DFT (PBEsol) predicts that Ti randomly substituted for Si in orthorhombic titanium disilicide (TiSi2) (Fddd, #70) (4% of Si sites, equivalent to 2.9 per 100 total lattice sites) has a density of 4.20 g/cm³ and a volume change from the perfect crystal with as many sites (uncertain by 0.5 points or more) of 1.2 %.

LAK on r2SCAN geometries gives tungsten-doped R3m InGaZnO4 with a dopant concentration of 3.1×10²¹ cm⁻³ (25% of the gallium sites) (crystal with separate Ga and Zn layers, neutral dopants in a periodic supercell, undoped r2SCAN lattice parameters, C_s site symmetry, without SOC) (remark: not checked against measurements; another form is close in energy, and other methods may prefer it; its carriers are neither clearly free nor bound; the conduction band edge is ill-defined) a shift on doping of the lowest level into which the conduction band edge splits (majority spin) of -0.341 eV, a spectral weight of the lowest level into which the conduction band edge splits (majority spin) of 69 %, a shift on doping of the second-lowest level into which the conduction band edge splits (majority spin) of 0.838 eV, a spectral weight of the second-lowest level into which the conduction band edge splits (majority spin) of 14 %, a shift on doping of the third-lowest level into which the conduction band edge splits (majority spin) of 1.175 eV and a spectral weight of the third-lowest level into which the conduction band edge splits (majority spin) of 11 %.

DD-r2SCAN gives a V_O-N_O pair in wurtzite zinc(II) oxide (P6_3mc, #186) (ground-state configuration in each charge state) (remark: not checked against measurements) a lowest principal value of the elastic dipole (positive if it expands the crystal) (charge +2, Fermi level at the valence band top) of 13.1 eV, a middle principal value of the elastic dipole (positive if it expands the crystal) (charge +2, Fermi level at the valence band top) of 13.2 eV and a highest principal value of the elastic dipole (positive if it expands the crystal) (charge +2, Fermi level at the valence band top) of 17.7 eV.

HSE06 hybrid DFT predicts that vanadium incorporated on the B sublattice in cubic boron nitride (ground-state configuration in each charge state) (remark: not checked against measurements) has a lowest principal value of the elastic dipole (positive if it expands the crystal) (charge -1, Fermi level at the valence band top) of 28.9 eV, a middle principal value of the elastic dipole (positive if it expands the crystal) (charge -1, Fermi level at the valence band top) of 28.9 eV and a highest principal value of the elastic dipole (positive if it expands the crystal) (charge -1, Fermi level at the valence band top) of 34.6 eV.

r2SCAN+rVV10 gives the reaction GeH4 → GeH3* + H* on amorphous Al2O3 with 7.2 OH per 100 Å² of surface (1.11 nm² supercell) (remark: one patch of a glass that a learned potential made; the slab has a lower form) a Ge-O distance at the transition state (a bond that the reaction forms) of 2.00 Å, a H-Al distance at the transition state (a bond that the reaction forms) of 1.70 Å, a Ge-H distance at the transition state (a bond that the reaction breaks) of 1.94 Å and a lower bound on the transition state's imaginary frequency of 105 cm-1.

r2SCAN+rVV10//PBE0-D3(BJ) predicts that the gas-phase reaction SiBr3Cl → SiBr3 + Cl (remark: not checked against measurements) has a reaction enthalpy at 298 K of 426.1 kJ/mol.

binary-encounter-Bethe (BEB) theory on Hartree-Fock orbitals with an ωB97M-V threshold gives gaseous WCl5(NH2) (name: amidopentachlorotungsten) (remark: not checked against measurements; Hartree-Fock's electronic state may differ from DFT's) a peak total electron-impact ionization cross section of 21.1 Å² and an electron energy at the peak of the ionization cross section of 74 eV.

r2SCAN ΔSCF on r2SCAN+rVV10 geometries gives a C atom (bonded to 3 H and N; C-N 1.46 Å) of intact adsorbed SiMe3(NMe2) on p(2×2)-O/Ir(111) (0.25 ML, fcc hollow) (θ = 0.98 nm⁻²) (remark: not checked against measurements; at best metastable, as a reacted form is lower) a core-level C 1s binding-energy shift (relative to C bonded to 3 H and N in gaseous SiMe3(NMe2), after adding the adsorbate-free surface's work function) of -0.16 eV, an initial-state part of the C 1s shift (relative to C bonded to 3 H and N in gaseous SiMe3(NMe2), after adding the adsorbate-free surface's work function) of 1.70 eV and a final-state (screening) part of the C 1s shift (relative to C bonded to 3 H and N in gaseous SiMe3(NMe2), after adding the adsorbate-free surface's work function) of -1.86 eV.

harmonic transition-state theory on optB88-vdW//rev-vdW-DF2 predicts that splitting of chemisorbed Ni(CH2CHCH2) into adsorbed Ni(CH2CHCH) and a hydrogen adatom on Si-terminated NiSi2(111) (remark: the same calculation in rev-vdW-DF2 missed its lab check on barriers; the barrier may be too low, as DFT didn't follow the whole path) has a log10 of the forward rate constant in s⁻¹ (200 °C) of -5.8, a log10 of the forward rate constant in s⁻¹ (300 °C) of -2.5, a log10 of the forward rate constant in s⁻¹ (400 °C) of -0.2 and a log10 of the backward rate constant in s⁻¹ (300 °C, per site at unit coverages) of 4.6.

HSE06 hybrid DFT gives Ga on Si's site next to In on Si's site in diamond cubic Si (Fd-3m) (charge -1, spin 1/2, about C3v symmetry, nucleus: Ga with 3 Si at 2.36 to 2.37 Å and 1 In at 2.68 Å, part of the defect and with the most spin) (remark: the isotropic part lacks core polarization) a principal ⁶⁹Ga hyperfine value (smallest in size) of -53.3 MHz, a principal ⁶⁹Ga hyperfine value (middle in size) of -53.3 MHz and a principal ⁶⁹Ga hyperfine value (largest in size) of 198 MHz.

r2SCAN+rVV10 gives the reaction O-H* + Ru(chd)(CO)3 → O-Ru(CO)3(chd·H)* (Ru(chd)(CO)3 = tricarbonyl(1,3-cyclohexadiene)ruthenium) at a full inhibitor layer of bis(dimethylamino)dimethylsilane (bound by SiMe2(NMe2)2 + H* → SiC4H12N* + C2H7N; 2.1 per nm²), less one molecule per cell, on amorphous SiO2 with 4.1 OH per 100 Å² of surface (1.45 nm² supercell) (remark: not checked against measurements; one patch of a glass that a learned potential made; the reference layer relaxed to a lower form; the slab has a lower form) a reaction energy (from the separated reactants to the adsorbed products) of -0.16 eV.

r2SCAN+rVV10//rev-vdW-DF2 gives CH2C* → CH2* + C* on Pt(111) (remark: the same calculation in rev-vdW-DF2 missed its lab check) an activation barrier from the adsorbed reactant of 2.07 eV.

ωB97M-V/C-PCM//B3LYP-D4 predicts that the aqueous Ge–Si oxidation reaction between H2O2 and the GeH(OH)2–SiH3 molecular cluster model of SiGe (extra explicit H2O: 3, etchant: 1 mol/L, reaction type: multistep oxidation) (remark: this method missed its lab check; the change with temperature is unreliable; ωB97M-V's barriers for Ge and SiGe are far above those from measured etch rates) has a log10 of the Eyring rate per bond in s⁻¹ (80 °C, 1 mol/L of etchant) of -1.6.

HSE06 on r2SCAN+rVV10 geometries predicts that Sc-substituted m-phase HfO2 (P21/c) with a Sc cation fraction of 12.5% and a compensating O-vacancy fraction of 3.12% (0 GPa, Hf28Sc4O62 quasirandom supercell, single configuration) (remark: not checked against measurements) has an energy relative to the polar Pca21 phase of -67.2 meV per formula unit.

PBE0-D3(BJ)//ωB97X-D3(BJ) gives the gas-phase dissociative ionization e⁻ + Zr(MeCp)2Me(OMe) → Zr(MeCp)2Me + OCH3⁺ (rearranged) + 2 e⁻ (remark: not checked against measurements) a thermochemical threshold energy at 0 K of 11.50 eV.

B3LYP-D4/C-PCM gives the aqueous cleavage of the Ga-O bond of Ga(OH)2(H2O)-OSi(OH)3 (a cluster model of a silicate of Ga) by HCl (3 further explicit waters, etchant at 1 mol/L, its parts already together, a path on which the metal first binds the new group) (remark: this method missed its lab check; the metal has fewer neighbors than in many solids, so may react far more easily than its film; the metal may hold too few waters; ωB97M-V's barriers on metals are below measured ones; forms with a further bridge, which can be much lower, were left out) a Gibbs energy rise at 25 °C (between the two points that set ωB97M-V's barrier) of 39.9 kJ/mol.

ωB97M-V//ωB97X-D3(BJ) predicts that the gas-phase ion-pair formation e⁻ + SnH(OMe) → Sn(OMe)⁺ + H⁻ + e⁻ (remark: not checked against measurements) has a thermochemical threshold energy at 0 K of 8.33 eV.

r2SCAN meta-GGA gives an O atom (bonded to 2 Ga and 1 Zn; 3.08 Å from the defect) at an O vacancy (charge 0; the missing O was bonded to 1 In, 1 Ga and 1 Zn; nearest metals Ga at 1.7 Å, In at 1.8 Å, Zn at 2.5 Å, Zn at 3.3 Å and Zn at 3.5 Å) in amorphous multicomponent oxide with In, Ga and Zn cations in a mole ratio of 1:3:6 (remark: such values missed their lab check; a learned potential made the glass) a quadrupole coupling C_Q of ¹⁷O of 5.41 MHz and a field-gradient asymmetry η of 0.60.

HSE06 hybrid DFT predicts that N_i in rhombohedral yttrium oxide fluoride (R-3m, #166) (using elemental reference phases for the atomic chemical potentials) (remark: a lower state may be missing; not checked against measurements) has a formation energy with Fermi level in mid gap of 4.43 eV, a most stable charge with Fermi level in mid gap of -1 e, a formation energy with Fermi level at valence band top (charge +3) of -1.14 eV, a formation energy with Fermi level at valence band top (charge +2) of -0.12 eV, a formation energy with Fermi level at valence band top (charge +1) of 1.99 eV and a formation energy with Fermi level at valence band top (charge -1) of 7.75 eV.

r2SCAN meta-GGA predicts that polar orthorhombic ZrO2 with Ti substituting for 6.25% of the cations ((111)-oriented film at -1% biaxial strain, single Zr30Ti2O64 special quasirandom structure) (remark: not checked against measurements) has a mean static permittivity (at fixed strain) of 27.4, a static permittivity normal to the film (at fixed strain) of 27.9, a mean optical permittivity of 5.15, a static permittivity along the long axis a (at fixed strain) of 22.9, a static permittivity along b (at fixed strain) of 29.4 and a static permittivity along the polar axis c (at fixed strain) of 29.8.

DFT (PBEsol) gives an extra N atom at an interstitial site in a stack of amorphous Al2O3 between TiN(001) electrodes (1.7 Å from the outermost atomic plane of the electrode at interface 1, 8.6×10¹³ cm⁻²) (remark: one site in one model; includes a wider rearrangement of the stack; not checked against measurements) a formation energy at the electrode's Fermi level (against N2 molecules) of 1.22 eV.

PBE0-D3(BJ)//ωB97X-D3(BJ) gives ReS⁻ formation by electron attachment to gas-phase ReS2 with loss of a neutral sulfur atom (remark: not checked against measurements) a thermochemical threshold energy at 0 K of 3.12 eV.

transition-state theory on rev-vdW-DF2//r2SCAN+rVV10 gives (cyclopentadienyl)tris(dimethylamido)hafnium adsorbed on TiN(111), with a full layer of O in the places of the next N, and H on one O in three (0.93 nm² cell) (remark: not checked against measurements; crowded by its periodic images) a Arrhenius activation energy of molecular desorption (250 °C) of 1.20 eV, a log10 of the rate constant of molecular desorption in s⁻¹ (150 °C) of 7.0, a log10 of the rate constant of molecular desorption in s⁻¹ (250 °C) of 9.7, a log10 of the rate constant of molecular desorption in s⁻¹ (350 °C) of 11.6 and a log10 of the rate constant of molecular desorption in s⁻¹ (450 °C) of 12.9.

LC-ωPBE-D3(BJ)/SMD//B3LYP-D4 gives the aqueous reaction with reactants HF and SiH3(GeH3) and products SiH3F and GeH4 (1 mol dm⁻³ in pure water, undissociated forms, no explicit solvent) (remark: checked against only a few measurements; the continuum hydrates HF too weakly) a Gibbs energy of reaction at 25 °C of -90.6 kJ/mol.